First-principles data

At the PBEsol at r2SCAN's lattice level, a H interstitial complexed with an Y dopant on an Al site in aluminum nitride (AlN) (charge state +1, Cs symmetry) shows a hydrogen–nitrogen bond distance in the defect center of 1.041 Å and a H···N distance from the defect H atom to the nearest acceptor it points toward of 2.09 Å.
At the r2SCAN level, a H interstitial complexed with a N dopant on an O site in rutile tin dioxide (charge state 0, Cs symmetry) shows a hydrogen–nitrogen bond distance in the defect center of 1.024 Å, a H···O distance from the defect H atom to the nearest acceptor it points toward of 2.146 Å and a total spin magnetic moment of 0 μB.